| compound | system | method | remark | result |
|---|---|---|---|---|
| bare Ru(0001) | reaction Si(OH)(OtBu)3 → C12H27O4Si* + H* (by O-H scission; Si(OH)(OtBu)3 = tris(tert-butoxy)(hydroxy)silane) at a full inhibitor layer of aniline (bound by aniline → C6H6N* + ½ H2; 1.9 per nm²), less one molecule per cell,, 1.57 nm² cell, gas at 10 Pa | transition-state theory on rev-vdW-DF2//r2SCAN+rVV10 | not checked against measurements; an unconfirmed saddle; other bonds change too; with estimated vibrations | log10(k_−1/s⁻¹) for the reverse step at 250 °C 12.0 |
| clean W(110) surface | MoCl5 adsorbed on a full inhibitor layer of benzoic acid (bound by PhCOOH → C7H5O2* + ½ H2; 2.0 per nm²), less one molecule per cell,, 1.48 nm² of surface per supercell | transition-state theory on rev-vdW-DF2//r2SCAN+rVV10 | not checked against measurements; with estimated vibrations | E_a(molecular desorption, 400 °C) in the Arrhenius rate law 6.18 eV; log10 of the first-order rate constant for molecular desorption in s⁻¹ at 250 °C -40.9; log10 of the first-order rate constant for molecular desorption in s⁻¹ at 400 °C -27.6; log10 of the first-order rate constant for molecular desorption in s⁻¹ at 550 °C -19.2 |
| a-HfO2 (6.7 OH/nm²) | HfCl4 adsorbed on a full inhibitor layer of dichlorodimethylsilane (bound by SiMe2Cl2 + H* → SiC2H6Cl* + HCl; 3.3 per nm²), less one molecule per cell,, 1.19 nm² of surface per supercell | r2SCAN+rVV10 | one patch of a glass that a learned potential made | nearest-neighbor distance from the molecule's Hf to inhibitor Cl 2.72 Å; shortest Cl–Hf distance between the molecule and the surface (Cl in the molecule, Hf in the surface) 2.71 Å; shortest Hf–O distance between the molecule and the surface (Hf in the molecule, O in the surface) 2.10 Å; height of the precursor's Hf relative to the undisturbed layer's topmost non-H atom 0.0 Å; Bader charge of the adsorbate -0.09 e |
| clean NiSi(010) (Pnma setting, b the shortest axis) | reaction Ru(tmm)(CO)3 → Ru(tmm)(CO)2* + CO* (Ru(tmm)(CO)3 = tricarbonyl(trimethylenemethane)ruthenium) at a full inhibitor layer of butanethiol (bound by BuSH → C4H9S* + H*; 4.4 per nm²), 1.13 nm² supercell, gas pressure 10 Pa | transition-state theory on optB88-vdW//r2SCAN+rVV10 | not checked against measurements; the slab has a lower form; with estimated vibrations | log10(k/s⁻¹) from the adsorbed state at 250 °C -8.4 |
| bare TiC(100) | reaction Hf(NEtMe)4 → C12H31HfN4* + H* (by C-H scission; Hf(NEtMe)4 = tetrakis(ethylmethylamido)hafnium), 1.21 nm² cell | RPBE//r2SCAN+rVV10 | not checked against measurements | ΔE_r for forming the adsorbed products from the non-interacting reactants 1.77 eV |
| OH/H-terminated Si0.5Ge0.5(100) (Si-OH and Ge-H on every dimer, alternating from side to side along the row) | MoO2Cl2 adsorbed on a full inhibitor layer of (dimethylamino)trimethylsilane (bound by SiMe3(NMe2) + H* → SiC3H9* + C2H7N; 3.3 per nm²), less one molecule per cell,, 1.22 nm² of surface per supercell | transition-state theory on optB88-vdW//r2SCAN+rVV10 | not checked against measurements; one random arrangement of the alloy; with estimated vibrations | E_a(molecular desorption, 400 °C) in the Arrhenius rate law 0.87 eV; log10 of the first-order rate constant for molecular desorption in s⁻¹ at 250 °C 9.5; log10 of the first-order rate constant for molecular desorption in s⁻¹ at 400 °C 11.4; log10 of the first-order rate constant for molecular desorption in s⁻¹ at 550 °C 12.6 |
| amorphous Si3N4 with 4.3 NH2 and 4.3 NH per nm² | reaction N-H* + MoCl5 → N-MoCl4* + HCl at a full inhibitor layer of phenol (bound by phenol → C6H5O* + H*; 1.7 per nm²), 1.16 nm² cell | rev-vdW-DF2//r2SCAN+rVV10 | not checked against measurements; its edge-sharing tetrahedra may be unusually reactive; one patch of a glass that a learned potential made; the slab has a lower form | transition-state energy relative to the separated reactants -0.44 eV; activation barrier relative to the adsorbed state 0.96 eV; inhibitor-induced shift in transition-state energy (inhibited minus uninhibited surface, each at its best site) 0.40 eV; ΔE_r for forming the adsorbed products from the non-interacting reactants -0.90 eV; reaction energy from the separated reactants to the separated products -0.46 eV |
| amorphous SiO2 with 4.1 OH per nm² | reaction O-H* + AlHMe2 → O-AlHMe* + CH4 (AlHMe2 = hydridodimethylaluminium), 1.45 nm² cell | r2SCAN+rVV10 | this method missed its lab check on barriers; one patch of a glass that a learned potential made; the slab has a lower form | activation barrier relative to the adsorbed state 0.35 eV; transition-state energy relative to the separated reactants -1.03 eV |
| TiN(111) with a complete layer of O on the next layer's N sites and H on every third O, carrying the product of O-H* + WCl5 → O-WCl4* + HCl | reaction WCl4* + H2 → WHCl3* + HCl, 0.93 nm² of surface per supercell | optB88-vdW//r2SCAN+rVV10 | not checked against measurements; the precursor's own reaction is doubtful | ΔE_r for forming the adsorbed products from the non-interacting reactants 1.01 eV; reaction energy from the separated reactants to the separated products 1.36 eV; by-product desorption energy 0.35 eV |
| clean Cu(111) surface | reaction [C6H6N]* + HfCp2Me2 → Me* + [C6H6N]Hf(C5H5)2Me (HfCp2Me2 = bis(cyclopentadienyl)dimethylhafnium) at a full inhibitor layer of aniline (bound by aniline → C6H6N* + ½ H2; 5.4 per nm²), less one molecule per cell,, 1.48 nm² of surface per supercell | optB88-vdW//r2SCAN+rVV10 | not checked against measurements; a surface atom is drawn up, over an unknown barrier; an inhibitor lifts off the surface, over an unknown barrier; from a constrained structure, not a true saddle | transition-state energy relative to the separated reactants 0.69 eV; activation barrier relative to the adsorbed state 1.44 eV |
| fully OH-covered 4H-SiC(0001) with one OH on each top Si site | reaction O-H* + Hf(MeCp)2Me(OMe) → O-Hf(MeCp)2Me* + MeOH (Hf(MeCp)2Me(OMe) = methoxo(methyl)bis(methylcyclopentadienyl)hafnium), 0.98 nm² of surface per supercell | rev-vdW-DF2//r2SCAN+rVV10 | not checked against measurements; on the hexagonally stacked one of this polytype's two terraces; the gaseous product is hardly bound there | ΔE_r for forming the adsorbed products from the non-interacting reactants 0.92 eV |
| Cu2O(100) with 5.6 bridging OH per nm² (a model of copper's native oxide), carrying the product of O-H* + CoCp2 → O-Co(C5H5)* + CpH | reaction Co(C5H5)* + H2 → CoH(C5H5)* + H* (with that H on an atom that held the fragment), 1.43 nm² supercell, gas pressure 10 Pa | transition-state theory on optB88-vdW//r2SCAN+rVV10 | not checked against measurements; a bond of the adsorbed molecule is much longer than in the gas; a spin crossing wasn't calculated; the precursor's own reaction is doubtful; the product can fall back, so it assumes a further step that takes 1 s | log10(net TOF / s⁻¹) at 150 °C, without competing reactions -3.9; log10(net TOF / s⁻¹) at 250 °C, without competing reactions -4.5; log10(net TOF / s⁻¹) at 350 °C, without competing reactions -5.4; log10(net TOF / s⁻¹) at 450 °C, without competing reactions -6.1 |
| clean Mo(110) surface | reaction Si(NCO)4 → Si(NCO)3* + NCO* at a full inhibitor layer of aniline (bound by aniline → C6H6N* + ½ H2; 2.6 per nm²), 1.54 nm² of surface per supercell | optB88-vdW//r2SCAN+rVV10 | not checked against measurements; an unconfirmed saddle | transition-state energy relative to the separated reactants 1.02 eV; activation barrier relative to the adsorbed state 1.88 eV; inhibitor-induced shift in transition-state energy (inhibited minus uninhibited surface, each at its best site) 4.46 eV |
| bare NiAl(110) | reaction Ru(tmm)(CO)3 → Ru(CO)3* + tmm* (Ru(tmm)(CO)3 = tricarbonyl(trimethylenemethane)ruthenium), 0.92 nm² cell | rev-vdW-DF2//r2SCAN+rVV10 | r2SCAN+rVV10 missed its lab check on barriers; a higher saddle may lie on the way; the adsorbed molecule has a nearly broken bond; the saddle covers only part of the step; the saddle may be that of another motion | activation barrier relative to the adsorbed state 0.54 eV |
| amorphous TiO2 with 4.1 OH per nm² | reaction Ru(acac)2(CO)2 → Ru(acac)2(CO)* + CO (Ru(acac)2(CO)2 = bis(acetylacetonato)dicarbonylruthenium), 1.46 nm² cell | optB88-vdW//r2SCAN+rVV10 | not checked against measurements; one patch of a glass that a learned potential made | ΔE_r for forming the adsorbed products from the non-interacting reactants -0.63 eV; reaction energy from the separated reactants to the separated products -0.42 eV; by-product desorption energy 0.21 eV |
| hydroxylated (-111) surface of monoclinic ZrO2, with 4.5 bridging OH groups per nm² | reaction [C4H10O3P]H* + Hf(NMe2)4 → [C4H10O3P]Hf(NMe2)3* + HNMe2 (Hf(NMe2)4 = tetrakis(dimethylamido)hafnium) at a full inhibitor layer of butylphosphonic acid (bound by BuPO3H2 + OH* → PC4H10O3* + H2O; 4.5 per nm²), less one molecule per cell,, 1.33 nm² supercell, gas pressure 10 Pa | transition-state theory on ωB97M-V//r2SCAN+rVV10 | not checked against measurements; the reference layer relaxed to a lower form; the top may be a constrained point on the way into the layer; with estimated vibrations | Arrhenius parameter E_a for the rate constant from the adsorbed state at 250 °C 0.09 eV; log10(k/s⁻¹) from the adsorbed state at 250 °C 10.2; log10 of the probability of reaction per gas-surface collision at 250 °C -1.2 |
| Si(100)-(2×1), with one NH2 and one H on each dimer, and every NH2 on the same side of the row | reaction [C4H9S]* + Ru(tmm)(CO)3 → [C4H9S]Ru(tmm)(CO)2* + CO (Ru(tmm)(CO)3 = tricarbonyl(trimethylenemethane)ruthenium) at a full inhibitor layer of butanethiol (bound by BuSH + NH2* → C4H9S* + NH3; 3.4 per nm²), 1.18 nm² cell | r2SCAN+rVV10 | not checked against measurements | ΔE_r for forming the adsorbed products from the non-interacting reactants 0.87 eV; reaction energy from the separated reactants to the separated products 0.88 eV |
| bare a-Al2O3 | reaction HfCl4 → HfCl3* + Cl* at a full inhibitor layer of aniline (bound by aniline → C6H6N* + H*; 2.7 per nm²), less one molecule per cell,, 1.11 nm² supercell, gas pressure 10 Pa | transition-state theory on HSE06-D3(BJ)//r2SCAN+rVV10 | not checked against measurements; one patch of a glass that a learned potential made; the product can fall back, so it assumes a further step that takes 1 s; with estimated vibrations | log10(net TOF / s⁻¹) at 150 °C, without competing reactions -0.1; log10(net TOF / s⁻¹) at 250 °C, without competing reactions 0.1; log10(net TOF / s⁻¹) at 350 °C, without competing reactions 0.1 |
| amorphous MoO3 with 4.1 OH/nm² (model of the native oxide on Mo) | reaction C4H10O3P* + H2 → BuPO3H2 + H* at a full inhibitor layer of butylphosphonic acid (bound by BuPO3H2 + OH* → PC4H10O3* + H2O; 3.4 per nm²), 1.46 nm² of surface per supercell | optB88-vdW//r2SCAN+rVV10 | r2SCAN+rVV10 missed its lab check on layers' densities and losses; one patch of a glass that a learned potential made; the reference surface relaxed to a lower form | reaction energy from the separated reactants to the separated products 2.20 eV |